{"compound": "PbSbAsO6(11-20) surface", "space_group": "P312, #149", "system": "slab thickness = 10.4 Å", "method": "DFT-PBE", "ionization energy [eV]": 7.20}
{"compound": "rock-salt LaAs", "space_group": "Fm-3m", "system": "(001) surface, 15.5 Å film", "method": "PBE+SOC", "ionization energy [eV]": 3.67}
{"compound": "cadmium mercury zinc telluride (CdHgZnTe3)", "space_group": "Cm, #8", "system": "(010) surface, slab thickness = 4.6 Å", "method": "HSE06@PBE", "ionization energy [eV]": 5.75}
{"compound": "HfZrP2I2", "system": "sheet", "method": "DFT-r2SCAN", "ionization energy [eV]": 5.75}
{"compound": "Cd2SeTe", "space_group": "P3m1", "system": "(11-20) surface, 6.7 Å film", "method": "DFT (LDA)", "ionization energy [eV]": 5.72}
{"compound": "chromium bromide (CrBr3)", "system": "2D slab", "method": "WC", "ionization energy [eV]": 6.30}
{"compound": "wurtzite BN(10-10) surface", "system": "slab thickness = 8.8 Å", "method": "DFT-PBE", "ionization energy [eV]": 6.35}
{"compound": "tin fluoride (SnF4)", "space_group": "I4/mmm, #139", "system": "2D slab, 3 monolayers", "method": "r2SCAN+D3(BJ)", "ionization energy [eV]": 11.30}
{"compound": "β-GaSe", "space_group": "P63/mmc, #194", "system": "2D slab, 4 monolayers", "lab value": "GaSe (phase not stated): ionisation energy = 5.4 eV", "method": "rev-vdW-DF2", "ionization energy [eV]": 5.42}
{"compound": "In5GaTe3Se3", "system": "2D slab", "method": "revPBE", "remark": "doubtful", "ionization energy [eV]": 5.24}
{"compound": "In2AlAs3", "space_group": "I-4m2", "system": "(100) surface, 4.2 Å film", "method": "DFT-PBEsol", "ionization energy [eV]": 5.19}
{"compound": "magnesium cadmium sulfide (MgCdS2)", "system": "(11-20) thin film, film thickness ~8 Å, {110}-oriented with respect to the parent cubic axes", "method": "DFT-r2SCAN", "ionization energy [eV]": 6.57}